formula  space group  method  total magnetic moment per atom [μB/atom]
U₂PdC₂  I4/mmm  DFT-r2SCAN  0.7